Calculated properties

[r²SCAN] Hf2SnB (P63/mmc): 2p-projected electron count per B site in the occupied bands = 2.7, boron 2p band centre (filled states only, Fermi level at zero) = -1.96 eV
[r²SCAN] SrPt2Ge2 (I4/mmm): Fermi-level density of states = 0.47 per eV per atom
[r²SCAN] Ca6CuZn2 (Immm): ρλ along the worst axis = 32.8 ×10⁻¹⁶ Ω m², spin polarization of the current = 4 %
[r²SCAN] VRhPd (I4mm): electric field gradient V_zz at V = 0.96 ×10²¹ V/m², quadrupole asymmetry parameter for vanadium = 0.09, absolute value of eQV_zz/h at the vanadium nucleus = 1.20 MHz, highest ν_NQR(V) = 0.257 MHz, electric field gradient V_zz at Rh = 5.42 ×10²¹ V/m², quadrupole asymmetry parameter for rhodium = 0.08